Simulation summary

Q: What does GGA-PBEsol give for marcasite-type osmium diphosphide ([100] axis strained by +2%, remaining dimensions unchanged)?
A: The average nearest-neighbor distance is 2.300 Å, the min. Os–1NN distance is 2.351 Å and the longest Os–X distance (X = first-shell neighbor) is 2.395 Å.

Q: What does GGA-PBE give for CuBiOTe [P4/nmm, #129] (uniaxial strain ε = -3% along [001]) (remark: doubtful)?
A: The density of states within about 0.2 eV of the Fermi energy is 0.074 states/eV per atom.